Computed values

We ran DFT-LDA on SrCaTa2N2O4 (space group Pm) (remark: doubtful: it includes the strain energy of another functional's geometry) and found that its mixing enthalpy with respect to Pmc21 SrTaNO2 and Pmc21 CaTaNO2 is 8.051 meV/atom.